compound, case, functional, remark, Bader charge of the Cr atom [e], total Bader charge of the ligands [e], outward displacement of the Cr atom [Å], length of the Cr atom's shortest bond to the surface [Å], number of the Cr atom's remaining bonds to the surface
adsorbate-free Cr2O3(01-12), "top Cr atom (originally bonded to 5 O) carrying 2 hfac (the surface has 2 H on its O atoms), 1.32 nm² surface cell", r2SCAN+rVV10, a state may be metastable; crowded by its periodic images, 1.88, -1.56, 1.20, 1.90, 3